DFT results

[rVV10] epsilon-InSe, substitutional Cr impurity at the Se site (site 1 of 2), 1 in 16: computed highest occupied to lowest unoccupied eigenvalue gap = 0.000 eV
[PBEsol+SOC] Gd3CoAlS7 (P6_3, #173): computed highest occupied to lowest unoccupied eigenvalue gap = 0.000 eV
[M11] ZrS2 (P6_3mc, #186), substitutional Sb impurity at the Zr site, 1 in 8: computed highest occupied to lowest unoccupied eigenvalue gap = 0.000 eV
[DFT (PBEsol)] La2GeS5 (Pbam, #55), neutral Li interstitial defect, 32-atom cell: computed highest occupied to lowest unoccupied eigenvalue gap = 0.000 eV
[HSE06 hybrid DFT] Hg7Se2Te5 (Cm, #8), substitutional S impurity at the Se site (site 1 of 2), 1 in 6: computed highest occupied to lowest unoccupied eigenvalue gap = 0.064 eV
[r2SCAN meta-GGA] In3PAsSb (P-4m2, #115), neutral interstitial In, 24-atom cell: computed highest occupied to lowest unoccupied eigenvalue gap = 0.000 eV
[WC] wurtz-stannite Cu2HgSiSe4, substitutional Ge impurity at the Si site, 1 in 4: computed highest occupied to lowest unoccupied eigenvalue gap = 0.053 eV
[HSE06 hybrid DFT] TaNb4V2N7 (P-6m2), C substituting for N (site 2 of 4), 14.3% C: computed highest occupied to lowest unoccupied eigenvalue gap = 0.000 eV
[HSE06 hybrid DFT] Li3UO4 (I4/mmm, #139): computed highest occupied to lowest unoccupied eigenvalue gap = 3.438 eV, largest atomic spin magnetic moment = 1.076 μ_B
[HSE06 hybrid DFT] RbSnBi (P6_3mc, #186), neutral O interstitial defect, 24-atom cell: computed highest occupied to lowest unoccupied eigenvalue gap = 0.043 eV
[HSE06 hybrid DFT] ordered Ga0.625Al0.375As0.5Sb0.5 (Cm, #8), substitutional Hg impurity at the Ga site (site 4 of 5), 20% Hg: computed highest occupied to lowest unoccupied eigenvalue gap = 0.000 eV
[DFT-LDA] PbSnSTe (P-1, #2), neutral S-on-Sn antisite defect, 32-atom cell: computed highest occupied to lowest unoccupied eigenvalue gap = 0.147 eV
[HSE12s] perovskite YTiO3 (Pnma), S substituting for O (4-fold site), 1 in 24: computed highest occupied to lowest unoccupied eigenvalue gap = 2.817 eV, total spin magnetic moment of the cell = 8 μ_B, largest atomic spin magnetic moment = 0.754 μ_B
[rVV10] Hf3Pt2Se10 (C2/m, #12), substitutional I impurity at the Se site (site 5 of 5), 3.33% I: computed highest occupied to lowest unoccupied eigenvalue gap = 0.000 eV
[HSE06+D3(BJ)] C3N (Cmmm, #65), neutral C-on-N antisite defect, 32-atom cell: computed highest occupied to lowest unoccupied eigenvalue gap = 0.000 eV
[HSE06 hybrid DFT] In4Al3As4Sb3 (Cm, #8), neutral vacancy on the In sublattice (next to 3 As and 1 Sb), 42-atom cell (remark: doubtful: the moment doesn't fit the electron count, so bands are partly filled on this k-mesh): computed highest occupied to lowest unoccupied eigenvalue gap = 0.000 eV, total spin magnetic moment of the cell = 0.500 μ_B, largest atomic spin magnetic moment = 0.086 μ_B
[HSE06 hybrid DFT] CrF5 (Pbcm, #57): computed highest occupied to lowest unoccupied eigenvalue gap = 2.916 eV, largest atomic spin magnetic moment = 1.022 μ_B
[B3PW91] Zn2Ti3O8 (C2/m, #12), neutral Li interstitial defect, 26-atom cell: computed highest occupied to lowest unoccupied eigenvalue gap = 0.000 eV
[r²SCAN+rVV10] CuHg2InS4 (Pmn21), Ni substituting for Cu, 1 in 4: computed highest occupied to lowest unoccupied eigenvalue gap = 0.000 eV
[r²SCANh] M-YTaO4 (C2/c), Au substituting for Ta, 1 in 4: computed highest occupied to lowest unoccupied eigenvalue gap = 2.635 eV
[AK13] InAl5As5Sb (Pm, #6), neutral interstitial Sb, 24-atom cell: computed highest occupied to lowest unoccupied eigenvalue gap = 0.000 eV
[HSE06 hybrid DFT] CsCoC4O4 (I-4, #82), substitutional N impurity at the O site, 1 in 16: computed highest occupied to lowest unoccupied eigenvalue gap = 2.603 eV, total spin magnetic moment of the cell = 1 μ_B, largest atomic spin magnetic moment = 0.893 μ_B
[DFT-LDA] ordered Ta0.125Nb0.875As0.375P0.625 (C2, #5), neutral vacancy on the As sublattice (next to 4 Nb and 2 Ta), 32-atom cell: computed highest occupied to lowest unoccupied eigenvalue gap = 0.000 eV
[rVV10] Sb6Se2Te7 (P1, #1): computed highest occupied to lowest unoccupied eigenvalue gap = 0.122 eV
[B3PW91] ordered In0.25Al0.75P0.5As0.5 (P3m1, #156), neutral vacancy on the As sublattice (next to 4 Al), 32-atom cell: computed highest occupied to lowest unoccupied eigenvalue gap = 0.000 eV
[HSE06 hybrid DFT] ordered In1.5Al0.5NP (Amm2, #38), neutral vacancy on the P sublattice, 32-atom cell: computed highest occupied to lowest unoccupied eigenvalue gap = 0.000 eV
[DFT-LDA] Rb2CdSn (Cmcm, #63), neutral interstitial Rb, 32-atom cell: computed highest occupied to lowest unoccupied eigenvalue gap = 0.000 eV
[MS1] In6P2As3Sb (P1, #1): computed highest occupied to lowest unoccupied eigenvalue gap = 0.000 eV
[PBEsol+D3] In7P4As3 (P1, #1), substitutional Sb impurity at the P site (site 4 of 4), 1 in 8: computed highest occupied to lowest unoccupied eigenvalue gap = 0.056 eV
[r²SCAN+rVV10] CrAlSe3 (Cmc2_1, #36), neutral Se-on-Al antisite defect, 30-atom cell (remark: doubtful: the moment doesn't fit the electron count, so bands are partly filled on this k-mesh): computed highest occupied to lowest unoccupied eigenvalue gap = 0.000 eV, computed largest E_g near the Fermi energy = 0.202 eV
[PBEsol+SOC] AgSnSb (F-43m, #216), neutral vacancy on the Sb sublattice, 24-atom cell: computed highest occupied to lowest unoccupied eigenvalue gap = 0.000 eV
[HSE06 hybrid DFT] BaCuN (P42/mmc), neutral Ba vacancy, 24-atom cell: computed highest occupied to lowest unoccupied eigenvalue gap = 0.000 eV